{"compound": "Al2PdRu", "space_group": "Fm-3m", "method": "r2SCAN", "volume [Å3/atom]": 14}
{"compound": "YbCu2P2", "space_group": "I4/mmm", "method": "r2SCAN", "ΔEf [eV per atom]": -0.7}
{"compound": "I2Te2Th", "space_group": "P-1", "method": "r²SCAN, averaged at 300 K", "⟨mh*⟩ [m₀]": 1.92}
{"compound": "LiPtSn", "space_group": "F-43m", "method": "r2SCAN", "volume [Å3/atom]": 19}